DFT results

When CoSi (Pnma) (+1% strain along [010], no Poisson relaxation) is calculated with r²SCAN, the near-Fermi-level density of states (DOS, window half-width ≈ 0.2 eV) is 0.497 states/eV per atom. When LaY2NC2 (P-3m1) (+1% biaxial strain in the (0001) plane) is calculated with AM05, the near-Fermi-level density of states (DOS, window half-width ≈ 0.2 eV) is 1.069 states/eV per atom, the energy difference ΔE with respect to the unstrained lattice is 2.504 meV atom⁻¹ and the half-trace of the in-plane stress tensor (compression negative) is 2.182 GPa. We ran GGA-PBEsol on CuZnAu$_{4}$Cd$_{2}$Ba$_{2}$ (C222) (at the lattice parameters of Ba$_{2}$Cd$_{2}$Au$_{4}$ZnAg) (remark: doubtful) and found that its near-Fermi-level density of states (DOS, window half-width ≈ 0.2 eV) is 0.382 states/eV per atom. When AlZnIr$_{2}$ (P4/mmm) is calculated with vdW-DF3-opt2, the near-Fermi-level density of states (DOS, window half-width ≈ 0.2 eV) is 0.239 states/eV per atom and the mean carrier speed at the Fermi energy is 9.092 10⁵ m/s. We ran rSCAN on InMg$_{2}$Sr (F$\bar{4}$3m) (remark: doubtful) and found that its near-Fermi-level density of states (DOS, window half-width ≈ 0.2 eV) is 0.384 states/eV per atom and its mean carrier speed at the Fermi energy is 7.620 10⁵ m/s. We ran GW (G₀W₀@PBEsol) on VGeP (I4mm) and found that its near-Fermi-level density of states (DOS, window half-width ≈ 0.2 eV) is 0.499 states/eV per atom and its mean carrier speed at the Fermi energy is 4.074 10⁵ m/s. When ordered Mg$_{0.5}$Zn$_{1.5}$Ag (P6/mmm) (at the lattice parameters of MgPd$_{2}$Zn$_{3}$) is calculated with r²SCAN+SOC, the near-Fermi-level density of states (DOS, window half-width ≈ 0.2 eV) is 0.261 states/eV per atom. We ran r²SCAN on HfTiAl2 (P4/mmm) (+3% shear strain between [001] and [110]) and found that its near-Fermi-level density of states (DOS, window half-width ≈ 0.2 eV) is 0.720 states/eV per atom, its mean carrier speed at the Fermi energy is 4.553 10⁵ m/s, its energy difference ΔE with respect to the unstrained lattice is 5.697 meV atom⁻¹ and its shearing stress (τ) is 3.494 GPa. When CaGeC (P4/nmm) is calculated with GGA-PBEsol, the near-Fermi-level density of states (DOS, window half-width ≈ 0.2 eV) is 0.284 states/eV per atom, the G$_{H}$ is 43.12 GPa, the polycrystalline Young's modulus (Hill) is 105.2 GPa, the single-crystal elastic constant C11 is 117.1 GPa, the single-crystal elastic constant C12 is 26.84 GPa and the single-crystal elastic constant C13 is 26.81 GPa. When TaTi$_{2}$Si$_{2}$ (P4/mbm) is calculated with WC, the near-Fermi-level density of states (DOS, window half-width ≈ 0.2 eV) is 0.451 states/eV per atom. We ran WC on AlZnSr$_{4}$ (P4/mmm) (at the lattice parameters of Ca$_{4}$ZnAl) (remark: doubtful) and found that its near-Fermi-level density of states (DOS, window half-width ≈ 0.2 eV) is 0.573 states/eV per atom. We ran GGA-PBEsol on Cu$_{6}$AgIr (P4/mmm) and found that its near-Fermi-level density of states (DOS, window half-width ≈ 0.2 eV) is 0.519 states/eV per atom, its G$_{H}$ is 57.92 GPa, its polycrystalline Young's modulus (Hill) is 156.9 GPa, its single-crystal elastic constant C11 is 216.9 GPa, its single-crystal elastic constant C12 is 159.5 GPa and its single-crystal elastic constant C13 is 160.3 GPa. We ran r²SCAN on Co$_{3}$Si (P6$_{3}$/mmc) (+3% biaxial strain parallel to (10$\bar{1}$0)) and found that its near-Fermi-level density of states (DOS, window half-width ≈ 0.2 eV) is 0.979 states/eV per atom, its energy difference ΔE with respect to the unstrained lattice is 28.60 meV atom⁻¹ and its half-trace of the in-plane stress tensor (compression negative) is 14.18 GPa. When AuGeTe$_{4}$ (C2/m) is calculated with HSE, the near-Fermi-level density of states (DOS, window half-width ≈ 0.2 eV) is 0.358 states/eV per atom, the G$_{H}$ is 16.90 GPa, the polycrystalline Young's modulus (Hill) is 44.71 GPa, the VRH Poisson's ratio is 0.323, the polycrystalline longitudinal elastic wave velocity v$_{l}$ is 2.841 km s⁻¹ and the speed of sound (shear waves, polycrystal) is 1.453 km s⁻¹. We ran HISS on Al$_{2}$NiRuTi$_{2}$ (P$\bar{6}$m2) and found that its near-Fermi-level density of states (DOS, window half-width ≈ 0.2 eV) is 0.425 states/eV per atom. When V$_{2}$S$_{3}$ (R$\bar{3}$c) (under 6 GPa) is calculated with HISS, the near-Fermi-level density of states (DOS, window half-width ≈ 0.2 eV) is 0.157 states/eV per atom. When VCu3 (Pm-3m) is calculated with r²SCAN, the near-Fermi-level density of states (DOS, window half-width ≈ 0.2 eV) is 0.538 states/eV per atom, the mean carrier speed at the Fermi energy is 3.837 10⁵ m/s, the spin polarization near the Fermi level is -8.25 %, the highest spin magnetic moment among all atomic sites is 2.378 μB, the direction-averaged ω$_{p}$ is 4.676 eV and the (ρλ)_avg over directions is 10.85 10⁻¹⁶ Ω m². We ran PBEsol+SOC on Ru$_{2}$YB$_{2}$ (I4/mmm) and found that its near-Fermi-level density of states (DOS, window half-width ≈ 0.2 eV) is 0.558 states/eV per atom. When Pt$_{3}$Y$_{2}$Ca (P4/mmm) (at the lattice parameters of CaSc$_{2}$Pt$_{3}$) is calculated with WC, the near-Fermi-level density of states (DOS, window half-width ≈ 0.2 eV) is 0.432 states/eV per atom. When fluorite-type Al$_{2}$Pt (under uniaxial strain of -2.4% in the [001] direction) is calculated with LAK, the near-Fermi-level density of states (DOS, window half-width ≈ 0.2 eV) is 0.377 states/eV per atom, the mean carrier speed at the Fermi energy is 10.31 10⁵ m/s, the energy difference ΔE with respect to the unstrained lattice is 3.154 meV atom⁻¹ and the applied uniaxial stress (σ > 0 for tension) is -2.462 GPa. We ran vdW-DF-C09 on IrFe$_{4}$ (I4/m) and found that its near-Fermi-level density of states (DOS, window half-width ≈ 0.2 eV) is 0.850 states/eV per atom, its spin polarization near the Fermi level is 15.53 % and its highest spin magnetic moment among all atomic sites is 2.594 μB. When Sn$_{7}$C (P$\bar{4}$3m) is calculated with HSE, the near-Fermi-level density of states (DOS, window half-width ≈ 0.2 eV) is 0.177 states/eV per atom. We ran r²SCAN+SOC on VW$_{3}$N$_{4}$ (Pm) and found that its near-Fermi-level density of states (DOS, window half-width ≈ 0.2 eV) is 0.516 states/eV per atom. When MoYB$_{4}$ (P6/mmm) is calculated with MS1, the near-Fermi-level density of states (DOS, window half-width ≈ 0.2 eV) is 0.287 states/eV per atom. We ran rMS-RPBEl on tetragonal Pt$_{2}$Si and found that its near-Fermi-level density of states (DOS, window half-width ≈ 0.2 eV) is 0.248 states/eV per atom, its mean carrier speed at the Fermi energy is 10.46 10⁵ m/s, its direction-averaged ω$_{p}$ is 7.284 eV, its intraband plasma frequency ω$_{p}$ (E ∥ ab) is 6.035 eV, its ħω_p,c is 9.292 eV and its (ρλ)_avg over directions is 10.79 10⁻¹⁶ Ω m². When LaCoAl5 (P4/mmm) (at 4.5 GPa) is calculated with N12-SX, the near-Fermi-level density of states (DOS, window half-width ≈ 0.2 eV) is 0.205 states/eV per atom. We ran DFT-LDA on Y4In3GaSe2 (Pm) (+2.4% uniaxial strain along [010]) and found that its near-Fermi-level density of states (DOS, window half-width ≈ 0.2 eV) is 0.242 states/eV per atom. When InZn$_{2}$Y$_{3}$ (P4/mmm) is calculated with GAM, the near-Fermi-level density of states (DOS, window half-width ≈ 0.2 eV) is 0.864 states/eV per atom. We ran HSE on Al$_{2}$Pt$_{3}$Mo (P4/mmm) and found that its near-Fermi-level density of states (DOS, window half-width ≈ 0.2 eV) is 0.365 states/eV per atom, its G$_{H}$ is 97.29 GPa, its polycrystalline Young's modulus (Hill) is 257.0 GPa, its single-crystal elastic constant C11 is 440.4 GPa, its single-crystal elastic constant C12 is 82.36 GPa and its single-crystal elastic constant C13 is 193.7 GPa. When Sc$_{2}$PSe (P4/mmm) is calculated with rev-vdW-DF2, the near-Fermi-level density of states (DOS, window half-width ≈ 0.2 eV) is 0.385 states/eV per atom and the mean carrier speed at the Fermi energy is 6.352 10⁵ m/s. When NaScO2 (R-3m) (at 12 GPa) is calculated with HSE, the near-Fermi-level density of states (DOS, window half-width ≈ 0.2 eV) is 0.455 states/eV per atom and the mean carrier speed at the Fermi energy is 2.089 10⁵ m/s. When RuNbGe (P$\bar{6}$m2) is calculated with rev-vdW-DF2, the near-Fermi-level density of states (DOS, window half-width ≈ 0.2 eV) is 0.522 states/eV per atom, the mean carrier speed at the Fermi energy is 5.505 10⁵ m/s, the G$_{H}$ is 82.69 GPa, the polycrystalline Young's modulus (Hill) is 219.1 GPa, the single-crystal elastic constant C11 is 368.9 GPa and the single-crystal elastic constant C12 is 208.5 GPa.